Computed values

| compound | space group | case | method | remark | result |
|---|---|---|---|---|---|
| Cu2AuIn2 | P3m1 | -2% biaxial strain in the (10-10) plane | DFT (PBEsol) | - | DOS near EF (about ±0.2 eV) 0.258 states/eV per atom; total energy per atom referenced to zero strain 6.479 meV/atom; average of the two in-plane principal stresses (tension taken as positive) -3.208 GPa |
| Pb4C3Ge | P-43m | - | PBE+D3(BJ) | - | DOS near EF (about ±0.2 eV) 0.135 states/eV per atom; arithmetic mean of the Voigt and Reuss shear moduli 35.28 GPa; E_Hill 88.57 GPa; C11 93.59 GPa; C12 43.61 GPa; C44 44.45 GPa |
| AgSi3 | P-6m2 | - | DFT (PBEsol) | doubtful | DOS near EF (about ±0.2 eV) 0.375 states/eV per atom; average vF 9.731 10⁵ m/s |
| PbCrO4 | Cmmm, no. 65 | - | BLYP | - | DOS near EF (about ±0.2 eV) 0.386 states/eV per atom; spin polarization around the Fermi energy 95.44 %; largest local spin magnetic moment μ_spin 1.921 μ_B |